First-principles data

the reaction CNH* → NH* + C* on Si-terminated Mo5Si3(110) by r²SCAN+rVV10//rev-vdW-DF2 (remark: the same calculation in rev-vdW-DF2 missed its lab check) -> activation energy from the adsorbed reactant 1.39 eV
reaction Ni(iPr-dad)2* → Ni(CH3CH(CH3)NCHCHNC(CH3)CH3)(iPr-dad)* + H* on Al/Ni-terminated NiAl(110) precovered with 12.2 Al per nm², 1.64 nm² cell, iPr-dad: 1,4-diisopropyl-1,4-diazabutadiene by optB88-vdW//rev-vdW-DF2 (remark: the same calculation in rev-vdW-DF2 missed its lab check on clean surfaces' barriers) -> activation energy from the adsorbed reactant 0.64 eV, E_a,app (from the gas-phase reactant) -0.74 eV
decomposition of surface-bound Nb(CH3O) to Nb* and CH3O* on Si-terminated NbSi2 (10-12) by optB88-vdW//rev-vdW-DF2 (remark: the same calculation in rev-vdW-DF2 missed its lab check; the surface itself rearranges; a much lower path may exist; an earlier saddle may be higher) -> activation energy from the adsorbed reactant 1.19 eV
the reaction CH3OH* → CH2OH* + H* on Rh(111) precovered with 6.0 Cl per nm², 1.01 nm² cell by optB88-vdW//rev-vdW-DF2 (remark: the same calculation in rev-vdW-DF2 missed its lab check on clean surfaces' barriers) -> activation energy from the adsorbed reactant 0.91 eV, reverse activation energy relative to the separately adsorbed products 0.65 eV, transition-state energy relative to that on the clean surface, both referenced to the gas phase -0.03 eV
the reaction SiCl2SiCl3* → SiCl3* + SiCl2* on Si-terminated tetragonal MoSi2(112) by r²SCAN+rVV10//rev-vdW-DF2 (remark: the same calculation in rev-vdW-DF2 missed its lab check; only an estimate, as no saddle converged) -> activation energy from the adsorbed reactant 0.67 eV
the reaction cyclo[C(CH2CH3)CH2CH2CH2CH]* → cyclo[C(CH2CH3)CH2CH2CHCH]* + H* on Ni(111) by rev-vdW-DF2 (remark: this method missed its lab check) -> activation energy from the adsorbed reactant 0.30 eV, E_a,app (from the gas-phase reactant) -0.78 eV
reaction SiClCH3* → SiCH3* + Cl* on Si-terminated ZrSi2(021) (axes c < a < b) by RPBE//rev-vdW-DF2 -> activation energy from the adsorbed reactant 0.49 eV
MoO2(NH3)Cl* → MoO2Cl* + NH3* on the Mo/N-terminated β-Mo2N(001) surface by rev-vdW-DF2 (remark: this method missed its lab check; DFT didn't follow the whole path) -> activation energy from the adsorbed reactant 0.14 eV